Calculated properties

- Se on W's site in free-standing monolayer WSe2 (2H) under 4% biaxial tension: rev-vdW-DF2 lowest-energy charge state for a mid-gap Fermi level 0.00 e
- CH3_N defect in free-standing single-layer h-BN: rev-vdW-DF2 lowest-energy charge state for a mid-gap Fermi level 0.00 e
- in-layer sulfur interstitial in freestanding single-layer 2H-MoS2 biaxially stretched by 2%: HSE06 lowest-energy charge state for a mid-gap Fermi level 0.00 e, most positive stable charge state 1 e, q_min (stable charge states) 0.00 e
- Mo on W's site in free-standing monolayer 2H-WS2: HSE06 lowest-energy charge state for a mid-gap Fermi level 0.00 e, sole thermodynamically stable charge 0.00 e
- Cr interstitial inside the layer of free-standing monolayer 2H-MoTe2: rev-vdW-DF2 lowest-energy charge state for a mid-gap Fermi level 0.00 e
- interstitial Ti inside the layer in free-standing monolayer 2H-MoSe2: dielectric-dependent range-separated hybrid r2SCAN lowest-energy charge state for a mid-gap Fermi level 0.00 e, most positive stable charge state 1 e, q_min (stable charge states) -1 e